When In2AlSbAs2 (Imm2) is calculated with DFT (PBE), the modulus of rigidity (Hill average) is 26.33 GPa and the VRH Young's modulus is 66.90 GPa.